DFT results

## Nb1 Ru2 Ti1 [P4/mmm], uniaxial strain ε = -2.25% along [110]
PET-OMat-S (machine-learned potential) results
average volume per atom: 15 Å³ per atom

## chalcopyrite CuTlSe2, under biaxial strain of -2.25% in the (110) plane
PBEsol results
unit-cell parameter a: 5.845 angstrom
cell length c: 11.52 angstrom
theoretical density: 7.196 g/cm^3
mean NN distance: 2.447 angstrom
min. Tl–1NN distance: 2.685 angstrom
maximum first-shell Tl–neighbour separation r_max: 2.699 angstrom
measured: unstrained CuTlSe2 (chalcopyrite, I-42d): density 7.11 g/cm³ (low-temperature form); unstrained CuTlSe2 (chalcopyrite, L.T., I-42d): a = 5.844, c = 11.65 Å (298 K)

## ordered Ga0.5Al1.5O3 [R3], under biaxial strain of -1.2% in the (0001) plane
PBE results
orientationally averaged effective hole mass (harmonic average): 1.814 m_0
E(ε) − E(0): 4.577 meV atom⁻¹
mean in-plane normal stress in the tension-positive convention: -6.481 GPa

## Zn2Hg2S3Se [Pmm2], -1.6% uniaxial strain along [100]
PBE results
E(ε) − E(0): 1.302 meV atom⁻¹
uniaxial stress σ (positive in tension): -0.987 GPa

## Sn3Si2GeSe12 [P1]
PBE results
formation energy from the elements: -0.3 eV/atom

## lithium indium telluride [P3m1], under biaxial strain of +1.5% in the (0001) plane
B3LYP results
calculated energy gap: 0.9 eV
measured: unstrained LiInTe2 (chalcopyrite, I-42d): band gap 1.46 eV

## C3 Nb1 Ta2 [Immm]
SevenNet-0 (machine-learned potential) results
formation energy from the elements: -0.6 eV/atom

## Ge3 O12 Pb3 W1 [R3], under biaxial strain of -1% in the (0001) plane
PBE0@PBE results
calculated energy gap: 5.6 eV